DFT results

Crystal  Symmetry  System  Functional  Result
TbB2  P6/mmm  (10-11) surface, 9.0 Å film  PBEsol  mean density of states in a window of roughly ±0.2 eV centred on E$_{F}$ 1.903 states/eV per atom; near-E$_{F}$ spin polarization -82.30 %; highest spin moment of any atom 6.023 μB
fluorite-type NiSi$_{2}$  -  -  r2SCAN+rVV10  mean density of states in a window of roughly ±0.4 eV centred on E$_{F}$ 0.281 states/eV per atom